First-principles data

Crystal & Symmetry & Functional & Net magnetic moment [μB/atom] \\
\hline
CdBa2O2F2 & I4/mmm, no. 139 & r2SCAN+rVV10 & 0.00 \\
K2CdSnO4 & C2 & r2SCAN & 0.00 \\
(HF)2(NF3) & Cm & r2SCAN+D3 & 0.00 \\
ZnRb4SbCl3 & Pmn2_1, no. 31 & HSE06 & 0.00 \\
P2O5 & Fdd2 & HSE06 & 0.00 \\
MgNaK2P & P4/nmm, no. 129 & r2SCAN+rVV10 & 0.00 \\
RbBr2Cl & R3m, no. 160 & r2SCAN+rVV10 & 0.00 \\
C2ON2 & Cmc2_1, no. 36 & r2SCAN+rVV10 & 0.00 \\
HgPt2Te & P-6m2, no. 187 & r2SCAN+rVV10 & 0.00 \\
Ti4PbCl4 & P-3m1, no. 164 & optB86b-vdW & 0.00 \\
Os4LaAs12 & Im-3, no. 204 & r2SCAN & 0.00 \\
PbPtMg & F-43m, no. 216 & r2SCAN & 0.00 \\